Formula  Symmetry  Method  Result
Rb₂GeP₂  Ibam  r2SCAN+rVV10  distance between the nearest germanium and phosphorus atoms 2.36 Å; distance between the nearest rubidium and phosphorus atoms 3.47 Å
francium thallium scandium chloride (Fr₂TlScCl₆)  Fm3̄m  r2SCAN+rVV10  distance between the nearest scandium and chlorine atoms 2.48 Å; distance between the nearest thallium and chlorine atoms 3.01 Å; distance between the nearest francium and chlorine atoms 3.89 Å
Ag₂GeSiS₄  Pmn2₁  DFT (r2SCAN)  distance between the nearest silicon and sulfur atoms 2.11 Å; distance between the nearest germanium and sulfur atoms 2.40 Å; distance between the nearest silver and sulfur atoms 2.53 Å
CaLaAgZn intermetallic  F4̄3m  DFT (r2SCAN)  distance between the nearest calcium and silver atoms 3.23 Å; distance between the nearest calcium and zinc atoms 3.23 Å; distance between the nearest lanthanum and silver atoms 3.23 Å
potassium titanium fluoride (K₂TiF₆)  Fm3̄m  DFT (r2SCAN)  distance between the nearest titanium and fluorine atoms 1.87 Å; distance between the nearest potassium and fluorine atoms 2.92 Å
NaMgNiIO₆  P312  DFT (r2SCAN)  distance between the nearest iodine and oxygen atoms 1.89 Å; distance between the nearest nickel and oxygen atoms 2.10 Å; distance between the nearest magnesium and oxygen atoms 2.11 Å; distance between the nearest sodium and oxygen atoms 2.46 Å
Ta3Al3B  Fd-3m  DFT (r2SCAN)  distance between the nearest tantalum and boron atoms 2.23 Å; shortest Al–Al distance 2.60 Å
K2Fe2O(AsO4)2  Pnma  r2SCAN+U  distance between the nearest arsenic and oxygen atoms 1.64 Å; distance between the nearest iron and oxygen atoms 1.92 Å; distance between the nearest potassium and oxygen atoms 2.53 Å
calcium rhodium germanide (CaRh₃Ge₇)  R3̄c  DFT (r2SCAN)  distance between the nearest rhodium and germanium atoms 2.51 Å; distance between the nearest calcium and rhodium atoms 3.19 Å
barium hafnium fluoride (BaHf₂F₁₁)  Ibam  DFT (r2SCAN)  distance between the nearest hafnium and fluorine atoms 2.00 Å; distance between the nearest barium and fluorine atoms 2.66 Å
HfNiPdAl intermetallic  P3̄m1  DFT (r2SCAN)  distance between the nearest nickel and aluminum atoms 2.49 Å; distance between the nearest palladium and aluminum atoms 2.52 Å; distance between the nearest hafnium and nickel atoms 2.59 Å
Ce₆CrSi₂S₁₄  P1  DFT (r2SCAN)  distance between the nearest silicon and sulfur atoms 2.10 Å; distance between the nearest chromium and sulfur atoms 2.48 Å; distance between the nearest cerium and sulfur atoms 2.82 Å
Cs₂LiLa(BO₃)₂  Pbcm  DFT (r2SCAN)  distance between the nearest boron and oxygen atoms 1.37 Å; distance between the nearest lithium and oxygen atoms 1.88 Å; distance between the nearest lanthanum and oxygen atoms 2.46 Å; distance between the nearest cesium and oxygen atoms 2.94 Å
Ti₂Cd intermetallic  I4/mmm  DFT (r2SCAN)  shortest Ti–Ti distance 2.81 Å; shortest Cd–Cd distance 2.84 Å
C9H11Cl3N2O3  P-1  r2SCAN+rVV10  distance between the nearest carbon and chlorine atoms 1.78 Å
calcium gallium germanide (Ca₃Ga₄Ge₂)  C2/m  DFT (r2SCAN)  shortest Ga–Ga distance 2.41 Å; distance between the nearest gallium and germanium atoms 2.46 Å; distance between the nearest calcium and gallium atoms 3.10 Å